DFT results

According to HISS, a C dangling bond (backed by three Si, a C adatom over a second-layer C) with added OH near the interface of SiO2 on the polar faces of 4H-SiC (0.4 Å into the amorphous SiO2 from interface 1, the Si face, (0001), of 4H-SiC against SiO2) (remark: one site in one model; a lower structure may be missing; the defect moves or rebonds away from this site; its depth differs with its charge; the same calculation in HSE06 missed its lab check) has a thermodynamic transition level ε(+2/0) relative to the 4H-SiC valence band maximum of 1.10 eV.